Computed values

DFT-r2SCAN gives Ta2Ti3Ni intermetallic in No. 166 an electronic density of states near the Fermi level (within about 0.2 eV) of 0.897 states/eV per atom, a polarization-averaged intraband plasma energy of 2.717 eV, an intraband plasma frequency ωp (E ∥ ab) of 2.426 eV, a Drude plasma energy ħω_p along the c axis of 3.222 eV, a mean ρ0 × λ over crystal directions of 17.49 10⁻¹⁶ Ω m² and a basal-plane resistivity scaling figure of merit (ρ0λ) of 21.74 10⁻¹⁶ Ω m². DFT-PBEsol gives TaSiC2 in No. 186 an electronic density of states near the Fermi level (within about 0.2 eV) of 0.342 states/eV per atom, a Voigt–Reuss–Hill shear modulus of 102.1 GPa, an isotropic Young's modulus in the Voigt–Reuss–Hill (VRH) scheme of 263.2 GPa, a single-crystal elastic constant C11 of 393.7 GPa, a single-crystal elastic constant C12 of 119.9 GPa and a single-crystal elastic constant C13 of 123.5 GPa. DFT-HSE06 predicts that In5PAs2Sb2 in No. 12 (applied [001]–[010] shear of +2.25%) has an electronic density of states near the Fermi level (within about 0.2 eV) of 0.375 states/eV per atom, a strain energy per atom of 1.028 meV/atom and a shear stress of 0.597 GPa. r2SCAN+SOC gives Mg2ZrAu4Ge in P4/mmm an electronic density of states near the Fermi level (within about 0.2 eV) of 0.369 states/eV per atom. BEEF-vdW predicts that MnTe2 in P-3m1 has an electronic density of states near the Fermi level (within about 0.2 eV) of 0.442 states/eV per atom, a mean carrier speed at the Fermi energy of 5.318 10⁵ m/s, a spin polarization ratio near the Fermi energy of 63.02 % and a maximum site-projected spin moment of 3.396 μ_B. Measurements on MnTe2 (cubic, Pa-3) find an ordered moment of 5 μB (for Mn, 4.2 K). mBEEF gives ZnPt2Ga intermetallic in No. 139 an electronic density of states near the Fermi level (within about 0.2 eV) of 0.198 states/eV per atom and a mean carrier speed at the Fermi energy of 11.88 10⁵ m/s. DFT-r2SCAN predicts that Pb2CGe in No. 160 has an electronic density of states near the Fermi level (within about 0.2 eV) of 0.221 states/eV per atom. DFT-r2SCAN predicts that Zr2TiAg intermetallic in No. 131 has an electronic density of states near the Fermi level (within about 0.2 eV) of 1.236 states/eV per atom.